We ran GGA-PBEsol on Lu2SSe2 (space group Imm2) (remark: doubtful: it relaxed to a cell whose proportions differ from the given one's by over 8%) and found that its energy relative to the Immm order is -5.315 meV/atom.

When Ba2SrO3 (space group C2/m) (C2 order) is calculated with r²SCAN, the energy relative to the Immm order is -0.677 meV/atom.

When Hf2SnGeO8 (space group Imm2) is calculated with vdW-DF-cx (remark: doubtful: it includes the strain energy of another functional's geometry), the energy relative to the Immm order is 30.05 meV/atom.

We ran HSE03 on Y2S2Se (space group C2/m) (remark: doubtful: it includes the strain energy of another functional's geometry) and found that its energy relative to the Immm order is 24.14 meV/atom.